First-principles data

formula & symmetry & theory & compression modulus [GPa] \\
\hline
Li3NbO4 & No. 217 & r²SCAN & 104 \\
Heusler Fe2GaV & - & r²SCAN & 159 \\
TiFe3As4 & Pm & r²SCAN & 88 \\
BaFe2Hg3O12Os2 & No. 201 & r2SCAN+rVV10 & 187 \\